{"compound": "AgGa4Al5 intermetallic", "space_group": "C2/m", "method": "r2SCAN meta-GGA", "real part of the dielectric constant at a wavelength of 633 nm": -57, "imaginary part of the relative permittivity at 633 nm": 22}
{"compound": "Y2ScGa6", "space_group": "P6/mmm", "method": "r2SCAN meta-GGA", "Ga–Ga nearest-neighbor distance [angstrom]": 2.38, "shortest Sc–Ga bond length [angstrom]": 3.12, "shortest Y–Ga bond length [angstrom]": 3.14}
{"compound": "Rb2LiPa2Se6 (rubidium lithium protactinium selenide)", "space_group": "C2/m", "method": "HSE06 hybrid DFT", "magnitude of the largest Pa magnetic moment within atomic spheres [μB]": 0.49}
{"compound": "GaAs", "space_group": "P42/mnm", "method": "r2SCAN+rVV10", "density of states effective mass for electrons [m_e]": 0.38, "300 K effective density of conduction-band states N_C [cm⁻³]": 5.8e+18, "splitting between the lowest and second-lowest conduction bands [eV]": 0.00, "effective mass of holes [m_e]": 0.50, "hole DOS effective mass [m_e]": 1.1, "effective density of states in the valence band at 300 K [cm⁻³]": 3e+19, "expt.": "GaAs (zinc blende, F-43m): hole mass 0.5 m_e"}
{"compound": "CaPt6Ga4 intermetallic", "space_group": "P-6m2", "method": "r2SCAN meta-GGA", "atomic volume [Å3/atom]": 16.4}
{"compound": "Hf3Ti2As3 (hafnium titanium arsenide)", "space_group": "P63/mcm", "method": "r2SCAN meta-GGA", "interband contribution to ε_2 at 3 eV": 11, "interband contribution to ε_2 at 5 eV": 9.8}
{"compound": "C15H8F5NO3", "space_group": "P21", "method": "r2SCAN+rVV10", "electron effective mass m_e* along the b direction [m_e]": 3.3}
{"compound": "Li6Eu2P5 (lithium europium phosphide)", "space_group": "I4/mmm", "method": "r2SCAN meta-GGA", "interband contribution to ε_2 at 0.5 eV": 11, "interband contribution to ε_2 at 0.75 eV": 5.7, "interband contribution to ε_2 at 1 eV": 7.1, "interband contribution to ε_2 at 1.25 eV": 4.3, "interband contribution to ε_2 at 1.5 eV": 3.7, "interband contribution to ε_2 at 2 eV": 3.5}
{"compound": "Ba3Al2Sn3 intermetallic", "space_group": "Cmcm", "method": "r2SCAN meta-GGA", "DOS at the Fermi level [per eV per atom]": 0.26}
{"compound": "C4H5NO3", "space_group": "P212121", "method": "r2SCAN+rVV10", "electric field gradient V_zz at N [×10²¹ V/m²]": 9.30, "asymmetry parameter of the electric field gradient at N": 0.89, "N quadrupolar coupling constant C_Q (absolute value) [MHz]": 4.60, "highest-frequency N NQR line [MHz]": 4.47}
{"compound": "Zr6InGa", "space_group": "P4/mmm", "method": "r2SCAN meta-GGA", "DOS at the Fermi level [per eV per atom]": 0.68}
{"compound": "Zr2AgGa2", "space_group": "C2/m", "method": "r2SCAN meta-GGA", "intraband plasma frequency [eV]": 2.91, "square root of the mean-square Fermi velocity [×10⁵ m/s]": 3.84, "bulk resistivity × electron mean free path [×10⁻¹⁶ Ω m²]": 23.4, "lowest Drude plasma frequency [eV]": 2.65, "largest intraband plasma frequency [eV]": 3.33, "ρλ product along the best axis [×10⁻¹⁶ Ω m²]": 17.2}
{"compound": "CePt5Sb (cerium platinum antimonide)", "space_group": "P-1", "method": "r2SCAN meta-GGA", "DOS at the Fermi level [per eV per atom]": 0.57}
{"compound": "CuNiF4 (copper nickel fluoride)", "space_group": "P21/c", "method": "HSE06 hybrid DFT", "calculated band-gap energy [eV]": 4.45}
{"compound": "BaSr2Au", "space_group": "R3m", "method": "r2SCAN meta-GGA", "Ba 5p orbital occupancy per atom": 6.0, "mean energy of the filled barium 5p states measured from the Fermi level [eV]": -14.80, "Au 5d orbital occupancy per atom": 9.9, "mean energy of the filled gold 5d states measured from the Fermi level [eV]": -4.80}
{"compound": "ZrSe2S", "space_group": "P21/m", "method": "r2SCAN+rVV10", "electron effective mass m* [m_e]": 0.55}
{"compound": "PdCu intermetallic", "space_group": "R-3m", "method": "r2SCAN meta-GGA", "intraband plasma frequency [eV]": 6.66, "square root of the mean-square Fermi velocity [×10⁵ m/s]": 7.03, "bulk resistivity × electron mean free path [×10⁻¹⁶ Ω m²]": 8.51, "lowest Drude plasma frequency [eV]": 5.95, "largest intraband plasma frequency [eV]": 6.99, "ρλ product along the best axis [×10⁻¹⁶ Ω m²]": 7.31}
{"compound": "NbS2F2", "space_group": "P-1", "method": "r2SCAN+rVV10", "hole DOS effective mass [m_e]": 10, "effective density of states in the valence band at 300 K [cm⁻³]": 7.9e+20, "splitting of the top two valence bands [eV]": 0.71}
{"compound": "VBrCl", "space_group": "P3m1", "method": "r2SCAN+U+rVV10", "electric field gradient V_zz at V [×10²¹ V/m²]": -0.151, "asymmetry parameter of the electric field gradient at V": 0.51, "V quadrupolar coupling constant C_Q (absolute value) [MHz]": 0.190, "highest-frequency V NQR line [MHz]": 0.040, "electric field gradient V_zz at Br [×10²¹ V/m²]": -0.79, "asymmetry parameter of the electric field gradient at Br": 0.96}
{"compound": "C10H10BCl3CuF4N2S2", "space_group": "P-1", "method": "r2SCAN+rVV10", "average atomic basin volume of nitrogen from Bader analysis [Å3]": 13.5, "average atomic basin volume of hydrogen from Bader analysis [Å3]": 4.9, "average atomic basin volume of copper from Bader analysis [Å3]": 11.1, "average atomic basin volume of boron from Bader analysis [Å3]": 1.0, "average atomic basin volume of carbon from Bader analysis [Å3]": 10.4, "average atomic basin volume of sulfur from Bader analysis [Å3]": 24.4}
{"compound": "Ca2NiGa2 intermetallic", "space_group": "C2/m", "method": "r2SCAN meta-GGA", "CIELAB lightness L*": 82, "color coordinate a*": 0.00, "yellowness (b*)": 8, "chroma (C*_ab)": 8}
{"compound": "C6H5N3O", "space_group": "P21/c", "method": "r2SCAN meta-GGA", "r²SCAN bandgap excluding SOC [eV]": 3.44}
{"compound": "HfPtGa2 intermetallic", "space_group": "Cmcm", "method": "r2SCAN meta-GGA", "Hf 5d orbital occupancy per atom": 3.0, "mean energy of the filled hafnium 5d states measured from the Fermi level [eV]": -3.13, "Pt 5d orbital occupancy per atom": 8.9, "mean energy of the filled platinum 5d states measured from the Fermi level [eV]": -4.67, "Ga 4s orbital occupancy per atom": 1.0, "mean energy of the filled gallium 4s states measured from the Fermi level [eV]": -8.04}
{"compound": "HfZn2Sn intermetallic", "space_group": "P4/mmm", "method": "r2SCAN meta-GGA", "σ_abs/V for a small spherical nanoparticle in water at λ = 400–700 nm [μm²/μm³]": 11, "σ_abs/V for a small spherical nanoparticle in water at λ = 700–1350 nm [μm²/μm³]": 6.6}